*HCHO → *HCO + *H on the N/Ti-terminated TiN(100) facet by optB88-vdW//rev-vdW-DF2 (remark: not checked against measurements) -> reaction energy with each species adsorbed separately 1.05 eV
a-InGaZnO (In:Ga:Zn = 1:3:2), O atom (bonded to 1 Ga and 3 Zn; 2.82 Å from the defect) at an O vacancy (charge 0; the missing O was bonded to 1 In, 1 Ga and 2 Zn; nearest metals Ga at 1.4 Å, Zn at 1.4 Å, In at 2.5 Å, Zn at 2.7 Å and Zn at 3.4 Å) by LAK on r2SCAN geometries (remark: such values missed their lab check; a learned potential made the glass) -> ¹⁷O quadrupolar coupling constant C_Q -2.47 MHz